[r2SCAN ΔSCF on r2SCAN+rVV10 geometries] pristine GaN(10-10), C atom (in C2H5S; bonded to 3 H and C) of reacted EtSH (split into C2H5S (on Ga) and H (on N)), coverage = 1.01/nm2 (remark: its lab check passed, but had no case like this; other products may be lower): core-level C 1s binding energy (from the vacuum level of the adsorbate-free surface, calibrated to one measured line) = 289.55 eV
[PBEsol ΔSCF on r2SCAN+rVV10 geometries] bare 4H-SiC(11-20), surface C atom (bonded to 3 Si; level with the surface's top heavy atom; one of 8 alike): core-level C 1s binding energy (from the vacuum level, calibrated to one measured line) = 287.56 eV, core-level C 1s binding-energy shift (relative to the substrate's own line) = -0.54 eV
[HSE06 ΔSCF on r2SCAN+rVV10 geometries] gaseous methanol (MeOH), C atom (bonded to 3 H and O), isolated molecule: core-level C 1s binding energy (from the vacuum level, calibrated to one measured line) = 292.52 eV, core-level C 1s binding-energy shift (relative to C bonded to 4 H in gaseous CH4) = 1.68 eV
[r2SCAN ΔSCF on r2SCAN+rVV10 geometries] clean Co(0001), C atom (bonded to N and 2 C) of intact adsorbed aniline, coverage = 1.19/nm2 (remark: its lab check passed, but had no case like this): core-level C 1s binding energy (from the Fermi level, calibrated to one measured line) = 285.90 eV
[PBEsol ΔSCF on r2SCAN+rVV10 geometries] pristine CoSi2(111) terminated by a complete Si–Co–Si triple layer, C atom (bonded to 2 O, and to Co of the surface) of intact adsorbed CO2, coverage = 0.91/nm2 (remark: its lab check passed, but had no case like this): core-level C 1s binding energy (from the Fermi level, calibrated to one measured line) = 286.67 eV
[HSE06 ΔSCF on r2SCAN+rVV10 geometries] (0001)-oriented β-Si3N4 with surface concentrations of 6.0 × 10¹⁴ NH2/cm² and 6.0 × 10¹⁴ NH/cm², C atom (in C6H19HfN4; bonded to 3 H and N; one of 2 alike) of the adsorbed product of the step N-Hf(NEtMe)3* + N2H4 → N-Hf(NEtMe)2(NHNH2)* + HNEtMe (earlier: Hf(NEtMe)4 binds at N-H and loses NEtMe as HNEtMe), coverage = 0.67/nm2 (remark: its lab check passed, but had no case like this; the product may have lower forms): core-level C 1s binding energy (from the vacuum level of the adsorbate-free surface, calibrated to one measured line) = 289.36 eV
[RPBE ΔSCF on r2SCAN+rVV10 geometries] bare Cu(111), C atom (in C5MoO5; bonded to O and Mo, and to Cu of the surface; one of 2 alike) of the adsorbed product of the step Mo(CO)6 → Mo(CO)5* + CO*, coverage 1.14 per nm² (remark: its lab check passed, but had no case like this; the product may have lower forms): core-level C 1s binding energy (from the Fermi level, calibrated to one measured line) = 285.84 eV
[HSE06 ΔSCF on r2SCAN+rVV10 geometries] a-SiO2 (4.1 OH/nm²), C atom (in C5H5Hf; bonded to H, 2 C and Hf; one of 5 alike) of the adsorbed product of the step O-H* + (O)2Hf(C5H5)(NMe2)* → (O)3Hf(C5H5)* + HNMe2 (earlier: HfCp(NMe2)3 binds at O-H and loses NMe2 as HNMe2, then the grafted group loses NMe2 as HNMe2 to another O-H), coverage = 0.69/nm2 (remark: its lab check passed, but had no case like this; one small patch, and a learned potential made the glass; the surface is metastable, as it has a lower form; the product may have lower forms): core-level C 1s binding energy (from the vacuum level of the adsorbate-free surface, calibrated to one measured line) = 290.72 eV